Sr2BeAl in R3m by r2SCAN+rVV10 -> crystal density 2.63 g/cm^3, decomposition energy (negative if stable) 161 meV atom⁻¹, cohesion energy 2.87 eV atom⁻¹, D(EF) 0.60 per eV per atom